* interstitial-type O defect near the interface of a monoclinic HfO$_2$(001) layer on non-crystalline SiO$_2$, 2.3 Å into the monoclinic HfO2 from interface 2, bonded to 3 Hf at charge 0, bonded to 3 Hf at charge -2: HSE06 (remark: one site in one model; shallow levels aren't counted; the defect moves or rebonds away from this site; its depth differs with its charge) stable charge with the Fermi level at the VBM of monoclinic HfO2 0.00 e, stable charge with the Fermi level at the CBM of monoclinic HfO2 -2 e